Computed values

ordered Ge0.3Si0.7 [No. 44], pressurized to 4 GPa | DFT-PBEsol | atomic volume 20 Å³/atom
B4N3P [No. 187] | r2SCAN+D3(BJ) | atomic volume 11 Å³/atom